Simulation summary

Hf2ZrCuN [P4/mmm] (at the lattice parameters of Hf2ZrAgN) was studied in r2SCAN-L, where its calculated band gap equals 0.00 eV.
Li5GaO4 [P2/m] (on the lattice of Li5InO4) was studied in GW (G0W0@r2SCAN), where its calculated band gap equals 5.42 eV.
In2Al2N3As [Pm] ((001) in-plane biaxial strain of -3%, no out-of-plane cell relaxation) was studied in BLYP, where its calculated band gap equals 0.00 eV.
Within HSEsol, PdPtNi2GeSi [P4mm] is found to have a calculated band gap of 0.00 eV.
TaIrSi [F-43m] was studied in GW (G0W0@HSE06), where its calculated band gap equals 1.24 eV.
Within HSE06 hybrid DFT, Ni2GaSi [P63/mmc] is found to have a calculated band gap of 0.00 eV.
GaInS2 [R3m] was studied in PBEsol+SOC, where its calculated band gap equals 0.54 eV.
Na2YSbSe4 [P2/m] was studied in TASK, where its calculated band gap equals 2.06 eV.